Calculated properties

r2SCAN+rVV10 predicts that a surface O atom (bonded to 3 Zn, and to Ga of the adsorbate; 0.1 Å above the adsorbate-free surface's top heavy atom) beside the adsorbed product of the step O-H* + O-GaMe2* → (O)2GaMe* + CH4 (earlier: GaMe3 binds at O-H and loses Me as CH4) on hydroxyl-terminated wurtzite ZnO(0001) with bridging OH at a surface density of 5.6 nm⁻² (coverage = 0.92/nm2) (remark: the slab has an unscreened polarization field; the product may have lower forms) has an O-Zn bond length (min) of 2.03 Å, a maximum O–Zn bond length of 2.22 Å and an O(surface)-Ga(adsorbate) bond distance of 1.87 Å.